## monoclinic Sr$_{8}$PdIn$_{2}$ intermetallic in C2/m, monoclinic
DFT-r2SCAN results
magnitude of the In quadrupole coupling constant: 144 MHz
highest NQR transition frequency for In: 23.0 MHz

## Nb3Os on InGaAs2(110)
DFT-r2SCAN results
γ$_{int}$: 0.65 J/m^2

## orthorhombic Sr$_{4}$Ag intermetallic in Fdd2, orthorhombic
DFT-r2SCAN results
magnetization M: 0.01 μB per atom

## orthorhombic Mn$_{2}$Rh$_{3}$In intermetallic in Cmmm, orthorhombic
r2SCAN + SOC results
Mn orbital magnetic moment (spin quantization axis along b): 0.018 μ_B
m$_{orb}$(Mn) for M ∥ a: 0.022 μ_B

## R-3c LaAlO3(01-12) on Fm-3m PbTe(100)
r2SCAN+rVV10 results
ideal work of separation: 0.52 J/m^2
interface dipole potential: -1.52 eV

## Al$_{4}$Mn$_{3}$YO$_{12}$ in Im$\bar{3}$, at T = 300 K
r2SCAN+U results
κ$_{L}$ at 100 nm grain size: 6.6 W m-1 K-1
isochoric heat capacity Cv: 3.13 MJ/(m³ K)
heat-capacity-weighted mean anharmonic linewidth relative to frequency (%): 1.3
100 × F$_{cubic}$/F$_{harmonic}$ at classical thermal displacements: 11

## monoclinic gold arsenide (AuAs$_{4}$) in P2$_{1}$/c, monoclinic, 197Au Mössbauer spectrum
DFT-r2SCAN results
electric quadrupole splitting at the gold nucleus: 1.37 mm/s
Au-site V$_{zz}$: 11.5 ×10²¹ V/m²
electric field gradient asymmetry η at the gold nucleus: 0.90

## monoclinic gallium aluminum nitride (Ga$_{3}$AlN$_{4}$) in Cm, monoclinic
DFT-r2SCAN results
Ga root mean square displacement (1D RMSD) at 0 K: 0.035 Å
Al root mean square displacement (1D RMSD) at 0 K: 0.042 Å
N root mean square displacement (1D RMSD) at 0 K: 0.048 Å

## rhombohedral silver gold oxide (Ag$_{3}$AuO$_{2}$) in R$\bar{3}$m, rhombohedral, 197Au Mössbauer spectrum
DFT-r2SCAN results
electric quadrupole splitting at the gold nucleus: -3.75 mm/s
Au-site V$_{zz}$: -35.4 ×10²¹ V/m²
electric field gradient asymmetry η at the gold nucleus: 0.00

## rhombohedral barium hexafluoroiridate(IV) in R$\bar{3}$m, rhombohedral
DFT-r2SCAN results
Ir-site μ$_{spin}$ magnitude (incl. SOC): 0.06 μ_B
net spin magnetic moment including spin–orbit interaction: 0.11 μB per formula unit

## rhombohedral manganese platinum gold antimonide (Mn$_{2}$PtAuSb$_{2}$) in R3m, rhombohedral
DFT-r2SCAN results
Pt-site V$_{zz}$: 0.92 ×10²¹ V/m²
electric field gradient asymmetry η at the platinum nucleus: 0.00
Au-site V$_{zz}$: -0.31 ×10²¹ V/m²
electric field gradient asymmetry η at the gold nucleus: 0.00
magnitude of the Au quadrupole coupling constant: 4.09 MHz
highest NQR transition frequency for Au: 2.04 MHz

## Sc2ZrCo2 in C2/c
DFT-r2SCAN results
Weiss constant θ: 8.2 K